Calculated properties

Q: What does GGA-PBE give for triclinic AlCu intermetallic (space group P-1)?
A: The N(E) within ~0.4 eV of EF is 0.205 states/eV per atom.

Task: estimate the GGA-PBE result for a Te-on-Se substitution (Te_Se) (4-fold site) in hexagonal titanium selenide (Ti₃Se₄) (space group P6₃/m) (substitution level 1/16).
Answer: N(E) within ~0.4 eV of EF 0.572 states/eV per atom

Task: estimate the GGA-PBEsol result for a Ga-on-Ge substitution (Ga_Ge) (4-fold site) in tetragonal lanthanum iridium germanide (LaIrGe₃) (space group I4mm) (16.7% Ga-doped).
Answer: N(E) within ~0.4 eV of EF 0.315 states/eV per atom

Q: What does GGA-PBEsol give for face-centered cubic Ag?
A: The N(E) within ~0.4 eV of EF is 0.292 states/eV per atom, the isotropically averaged Drude plasma energy is 9.204 eV and the (ρλ)_avg over directions is 8.369 10⁻¹⁶ Ω m².
In the lab, it shows a plasma energy of 9 eV.

Task: estimate the GFN1-xTB (tight binding) result for a neutral Se-on-W antisite (site 2 of 2) in NbW2MoSe8 (space group Pmm2) (24-atom cell).
Answer: N(E) within ~0.4 eV of EF 0.505 states/eV per atom

Task: estimate the rev-vdW-DF2 result for orthorhombic titanium tantalum silicide (TiTaSi₄) (space group Amm2).
Answer: N(E) within ~0.4 eV of EF 0.422 states/eV per atom

Q: What does GGA-PBEsol give for monoclinic Mo₃NbTaZrC₆ (space group Pm)?
A: The N(E) within ~0.4 eV of EF is 0.418 states/eV per atom.

Task: estimate the LDA (VWN) result for a Zn-on-Si substitution (Zn_Si) in A15 V₃Si (25% Zn-doped) (remark: doubtful).
Answer: N(E) within ~0.4 eV of EF 1.255 states/eV per atom

Q: What does DFT-LDA give for a Pt-on-Ni substitution (Pt_Ni) in orthorhombic iridium nickel silicide (IrNiSi₂) (space group Pmn2₁) (25% Pt-doped)?
A: The N(E) within ~0.4 eV of EF is 0.216 states/eV per atom.

Task: estimate the SCAN result for B substituting for Si in Si4Ge3C (space group P-43m) (1 in 16) (remark: doubtful).
Answer: N(E) within ~0.4 eV of EF 0.151 states/eV per atom

Q: What does PBE+D3(BJ) give for a Ga-on-Pt substitution (Ga_Pt) in rhombohedral platinum telluride (PtTe) (space group R-3m) (substitution level 1/14)?
A: The N(E) within ~0.4 eV of EF is 0.472 states/eV per atom.

Task: estimate the LDA (VWN) result for orthorhombic tungsten titanium oxide (WTiO₄) (space group Pmmm).
Answer: N(E) within ~0.4 eV of EF 0.465 states/eV per atom

Q: What does GGA-PBEsol give for a neutral N vacancy in Hf2CN (space group R-3m) (32-atom cell)?
A: The N(E) within ~0.4 eV of EF is 0.235 states/eV per atom.

Task: estimate the GGA-PBEsol result for SnSi4Ge5 (space group R3m).
Answer: N(E) within ~0.4 eV of EF 0.079 states/eV per atom

Task: estimate the GGA-PBEsol result for trigonal Ga₂NP (space group P3m1).
Answer: N(E) within ~0.4 eV of EF 0.071 states/eV per atom

Task: estimate the GGA-PBE result for a Zn-on-Ga substitution (Zn_Ga) in tetragonal PtGa₂ intermetallic (space group I4/mmm) (doped with 12.5% zinc and biaxially strained by -0.8% in the (001) plane).
Answer: N(E) within ~0.4 eV of EF 0.379 states/eV per atom

Task: estimate the rev-vdW-DF2 result for monoclinic hafnium tantalum niobium carbide (Hf₂Ta₂NbC₅) (space group C2/m).
Answer: N(E) within ~0.4 eV of EF 0.290 states/eV per atom

Task: estimate the GGA-PBE result for a Ge-on-Ga substitution (Ge_Ga) in cubic indium gallium bromide (In₃GaBr₃) (space group Pm-3m) (substitution level 1/4) (remark: doubtful).
Answer: N(E) within ~0.4 eV of EF 0.293 states/eV per atom

Task: estimate the SCAN result for trigonal tin germanide (SnGe₂) (space group P3m1).
Answer: N(E) within ~0.4 eV of EF 0.085 states/eV per atom

Task: estimate the r²SCAN result for Nb₂CSn MAX phase.
Answer: N(E) within ~0.4 eV of EF 0.456 states/eV per atom

Task: estimate the vdW-DF2 result for a Ta-on-Sr substitution (Ta_Sr) in hexagonal SrGa₂ intermetallic (space group P6/mmm) (substitution level 1/8).
Answer: N(E) within ~0.4 eV of EF 0.453 states/eV per atom

Q: What does GGA-PBE give for a Ga-on-Si substitution (Ga_Si) in orthorhombic PtSi (substitution level 1/16)?
A: The N(E) within ~0.4 eV of EF is 0.241 states/eV per atom.

Q: What does DFT-LDA give for neutral Sn on the Pt site (Sn_Pt) in trigonal tin platinum selenide (SnPt₂Se₆) (space group P-3m1) (cell size N_atoms = 36) (remark: doubtful: the average over energy may be far from the value at the Fermi level itself, and can even change the other way)?
A: The N(E) within ~0.4 eV of EF is 0.169 states/eV per atom.

Task: estimate the GGA-PBE result for ε-W₂C.
Answer: N(E) within ~0.4 eV of EF 0.549 states/eV per atom

Q: What does GGA-PBE give for a neutral Y-site vacancy (V_Y) in orthorhombic lanthanum yttrium nickel carbide (LaYNi₂C₄) (space group Pmm2) (cell size N_atoms = 32)?
A: The N(E) within ~0.4 eV of EF is 0.318 states/eV per atom.

Q: What does GGA-PBE give for an Al-on-Ti substitution (Al_Ti) in tetragonal strontium titanium molybdenum oxide (Sr₂TiMoO₆) (space group I4/m) (substitution level 1/4)?
A: The N(E) within ~0.4 eV of EF is 0.321 states/eV per atom.

Task: estimate the DFT-LDA result for Cr2CGe MAX phase (space group P63/mmc).
Answer: N(E) within ~0.4 eV of EF 0.987 states/eV per atom

Task: estimate the GGA-PBEsol result for tetragonal hafnium gallium antimonide (Hf₂GaSb₃) (space group P-4m2).
Answer: N(E) within ~0.4 eV of EF 0.373 states/eV per atom

Task: estimate the GGA-PBEsol result for a Ge-on-Si substitution (Ge_Si) (site 1 of 2) in monoclinic lanthanum platinum gold silicide (La₂Pt₃AuSi₄) (space group C2) (substitution level 1/12).
Answer: N(E) within ~0.4 eV of EF 0.412 states/eV per atom

Q: What does vdW-DF-cx give for a Zn-on-Al substitution (Zn_Al) in monoclinic molybdenum aluminum boride (MoAlB) (space group C2/c) (substitution level 1/10)?
A: The N(E) within ~0.4 eV of EF is 0.221 states/eV per atom.

Q: What does WC give for Al substituting for Ge (next to 4 Ge) in Ge3Sn (space group P-4m2) (16.7% Al)?
A: The N(E) within ~0.4 eV of EF is 0.341 states/eV per atom.

Q: What does TPSS give for neutral Si on the Cr site (Si_Cr) in A15 Cr₃Si (cell size N_atoms = 32)?
A: The N(E) within ~0.4 eV of EF is 0.686 states/eV per atom.